Calculated properties

Task: estimate the DD-r2SCANH with spin-orbit coupling result for tetragonal GeS2 (space group I-42d).
Answer: DD-r2SCANH minimum direct gap minus fundamental gap 0.33 eV

Task: estimate the DD-r2SCANH with spin-orbit coupling result for Mg2W3O8 (space group P6_3mc).
Answer: DD-r2SCANH minimum direct gap minus fundamental gap 0.07 eV

Task: estimate the DD-r2SCANH with spin-orbit coupling result for RhSnSbO6 (space group Cmmm).
Answer: DD-r2SCANH minimum direct gap minus fundamental gap 0.00 eV

Q: What does DD-r2SCANH give for CaCo2SiO6 (space group C2/m)?
A: The DD-r2SCANH minimum direct gap minus fundamental gap is 0.09 eV.